Computed values

Crystal, Space group, Theory, Remark, Calculated band gap [eV]
MnFeAl12, Amm2, DFT-r2SCAN, -, 0.00
YMnRuSi2, I-4m2, DFT-HSE06, -, 0.00
CaFePoO6, P-31c, r2SCAN+U, -, 0.67
YRuAl, Pbcm, DFT-r2SCAN, -, 0.00
Li3Ni2(CO3)4, P1, DFT-HSE06, -, 1.63
Eu3P6O6N8, P-3, DFT-r2SCAN, -, 1.32
TbB4, P4/mbm, DFT-r2SCAN, 4f levels left out, 0.00
MgWF6, R-3, DFT-HSE06, -, 2.11
LaYPt2, Amm2, DFT-r2SCAN, -, 0.00
Zr2Fe2Ga, P4/mbm, DFT-r2SCAN, -, 0.00
K3NaAu2As2, Pm, DFT-HSE06, -, 1.31
FrAuSe2, P4/mbm, DFT-HSE06, -, 1.59